First-principles data

[PET-OMat-S (machine-learned potential)] ScAl2B5N8 in No. 8 (remark: doubtful: the cell and its end members may not have kept one structure): ΔH_mix relative to Al3B5N8 (Cm) and Sc3B5N8 (Cm) = 133.5 meV atom⁻¹